Q: What does ωB97M-V//PBE0-D3(BJ) give for gaseous [VH4]2 (remark: a species has a lower, rearranged form)?
A: The ΔE(BS singlet − triplet) is 48.9 kJ mol⁻¹.

Task: estimate the ωB97M-V/SMD//B3LYP-D4 with 12 explicit outer waters result for aqueous-phase C$_5$H$_5$N (singlet; ligand, in any protonation state: pyridine).
Answer: avg. total IAO charge on outer H₂O -0.12 e

Q: What does HSE06 on r2SCAN geometries give for a Zn atom (bonded to 4 O; 2.82 Å from the defect) at interstitial H (charge -1; as H on metal; nearest metals In at 2.0 Å, In at 2.0 Å, Zn at 2.4 Å, Zn at 2.8 Å and In at 3.6 Å) in amorphous In-Ga-Zn oxide (In:Ga:Zn = 5:1:3) (remark: such values missed their lab check; a learned potential made the glass; usually not the lowest form at this charge)?
A: The ⁶⁷Zn NMR quadrupolar coupling parameter C_Q is 20.7 MHz.

Task: estimate the transition-state theory on optB88-vdW//r2SCAN+rVV10 result for tetrakis(tert-butoxo)hafnium adsorbed on pristine W(110) (cell footprint 1.48 nm²) (remark: not checked against measurements).
Answer: Arrhenius activation energy of molecular desorption at 250 °C 2.94 eV, base-10 logarithm of the rate constant for desorption of the intact molecule in s⁻¹ at 150 °C -10.8, base-10 logarithm of the rate constant for desorption of the intact molecule in s⁻¹ at 250 °C -4.0, base-10 logarithm of the rate constant for desorption of the intact molecule in s⁻¹ at 350 °C 0.5 and base-10 logarithm of the rate constant for desorption of the intact molecule in s⁻¹ at 450 °C 3.7

Task: estimate the rev-vdW-DF2 result for Mo(HI)(NH)I$_2$ on Mo/N-terminated β-Mo$_2$N(001) (remark: a bond is so stretched that an adsorbate may be little more than its pieces; the program warned about an electronic state; some starts fell apart, so it may be short-lived).
Answer: d$_{min}$(Mo–N), adsorbate Mo to surface N 2.02 Å, minimum Mo-Mo bond length between adsorbate and surface 2.62 Å, d$_{min}$(I–Mo), adsorbate I to surface Mo 2.88 Å, d$_{min}$(N–Mo), adsorbate N to surface Mo 2.13 Å, maximum Mo-I bond length within the adsorbate 2.96 Å and r(I–H) within the adsorbate 1.68 Å

Task: estimate the r2SCAN+rVV10 result for the reaction H2 → H* + H* (with one H going to the surface's N) on pristine (100) surface of TiN (cell footprint 1.16 nm²) (remark: not checked against measurements).
Answer: reaction energy from the separated reactants to the adsorbed products 0.59 eV

Task: estimate the rev-vdW-DF2 with spin-orbit coupling result for a 4-layer stack of WSe2 in AbA CaC AcA CbC stacking (sites lettered from the bottom, anions in capitals) (remark: not checked against measurements).
Answer: wavefunction weight on layer 1 from the bottom at the conduction band edge E$_c$ 12 %, wavefunction weight on layer 2 from the bottom at the conduction band edge E$_c$ 38 %, wavefunction weight on layer 3 from the bottom at the conduction band edge E$_c$ 38 % and wavefunction weight on layer 4 from the bottom at the conduction band edge E$_c$ 12 %

Q: What does GGA-PBEsol give for Pt_4 on clean Ta-terminated θ-TaN(0001) (lowest-lying isomer found, unreacted with the support) (remark: the same calculation in r2SCAN+rVV10 missed its lab check; the program warned about an electronic state)?
A: The binding energy per atom relative to free atoms (positive = bound) is 7.72 eV.

Task: estimate the HSE06 on r2SCAN+rVV10 geometries result for a freestanding (101)-oriented Hf$_{0.5}$Zr$_{0.5}$O$_2$ thin film 4 cation layers thick, cut from the ferroelectric orthorhombic Pca2_1 phase (polar c axis, layer-by-layer Hf/Zr ordering, coverage of 3 H$_2$O on each face with 1 H⁺ relocated from the positive to the negative face, both per 37 Å²) (remark: not checked against measurements; sensitive to the arrangement of H).
Answer: E$_{vac}$ at the face with positive polarisation charge referenced to E$_{vac}$ at the face with negative polarisation charge 1.24 eV and IE shift vs. bare film (from bulk E$_v$, avg. of both faces) -0.11 eV

Q: What does G0W0 from r2SCAN + r2SCAN+rVV10 relaxation energies give for the B$_{\mathrm{Se}}$ defect in 2H-molybdenum(IV) selenide [P6$_3$/mmc] (remark: not converged with the cell's size; not checked against measurements)?
A: The trap level E$_t$ − E$_v$ (-1/0) is 0.24 eV.

Task: estimate the HSE06 on r2SCAN geometries result for an O atom (bonded to 4 In; 3.64 Å from the defect) at interstitial H (charge -1; as a hydroxyl; nearest metals In at 2.4 Å, In at 2.6 Å, In at 2.6 Å, In at 2.9 Å and In at 3.0 Å) in In-Zn-O in the amorphous phase (In:Zn at. ratio 5:1) (remark: such values missed their lab check; a learned potential made the glass; it may ionize in a larger cell; metals trap two of the electrons, and in HSE06 such forms are almost never as stable as charge +1; includes a lasting rearrangement of the glass; the sign means little, as η is near 1).
Answer: ¹⁷O quadrupolar coupling constant C_Q 2.78 MHz

Task: estimate the r²SCAN result for the surface vacancy V_Hf on Hf/Si-terminated HfSi$_2$(001) (C49 structure) (ideal bulk-truncated surface) (remark: not checked against measurements; its lowest form is Si vacancy plus Si on Hf's site; a lower path may exist; this ideal face wouldn't be stable in equilibrium).
Answer: Vineyard prefactor for hopping along [100] 1300 THz and magnitude of the imaginary frequency at the saddle point, along [100] 2.1 THz

Q: What does r2SCAN+rVV10 give for ZrO$_2$ in space group Pca2₁ (No. 29) (film orientation (111), biaxial strain -1%, switching mode uniform, path via Pbcm with O through the cation planes) (remark: not checked against measurements)?
A: The ferroelectric switching barrier is 123.8 meV per formula unit, the P$_s$ along c (ΔP/2) is 65.2 μC/cm2 and the out-of-plane P$_s$ is 38.5 μC/cm2.

Q: What does HSE06 ΔSCF give for a Si atom (bonded to 3 Si at 2.36 to 2.37 Å; 0.0 Å from the defect's centre; 0.4 Å into the Si from the interface) at a Si dangling bond (backed by three Si, a centre of the Pb family) (charge -1; 0.4 Å into the Si from the interface) in a stack of Si(111) with an overlayer of SiO$_2$ (remark: atoms' shifts narrowly missed their lab check; one small model of the interface; the frozen core made Si's shifts 12% too large in test molecules)?
A: The binding-energy shift of the Si 2p photoemission line from its mean position in the defect-free Si interior is -1.48 eV.

Task: estimate the ωB97X-D3(BJ) result for the homogeneous gas reaction MoO$_2$I$_2$ + H$_2$ → Mo(OH)$_2$I$_2$ (addition route).
Answer: change in entropy from reactants to products at 298 K and 1 bar -89.8 J/(mol K) and zero-point energy correction to the reaction enthalpy 25.4 kJ mol⁻¹

Task: estimate the r2SCAN+rVV10 result for t-ZrO$_2$:Ag (P42/nmc) with 6.25% Ag on the cation sublattice and 4.69% charge-compensating V_O on the O sublattice (stress-free, Zr$_{30}$Ag$_2$O$_{61}$ SQS supercell, one configuration).
Answer: effective coordination number of Ag 5.0, average first-shell bond length of Ag 2.384 Å, effective coordination number of Zr 6.6, average first-shell bond length of Zr 2.148 Å, effective coordination number of O 3.4 and average first-shell bond length of O 2.154 Å